Simulation summary

At the r2SCAN level, the 10 non-hydroxyl O atoms (those within 4 Å of the defect) at interstitial H (charge -1; as a hydroxyl; nearest metals Zn at 2.6 Å, Zn at 2.7 Å, Zn at 2.8 Å, In at 2.9 Å and In at 3.3 Å) in amorphous phase of InGaZnO₄ (270 K/ps quench) (remark: not checked against measurements; a learned potential made the glass; metals trap two of the electrons, and in HSE06 such forms are almost never as stable as charge +1; includes a lasting rearrangement of the glass; without the cell's charged background, about 0.2 eV higher per unit of positive charge) shows a site-averaged initial-state O 1s CLBE shift relative to the same sites without the defect of -0.08 eV.